According to RPBE-D3//r2SCAN+rVV10, SiH4 adsorbed on α-cristobalite SiO2(101) with 4.9 single silanols per nm² (coverage 0.61 per nm², intact) (remark: the same calculation in r2SCAN+rVV10 missed its lab check) has an Ead (negative values indicate attraction to the surface) of -0.19 eV.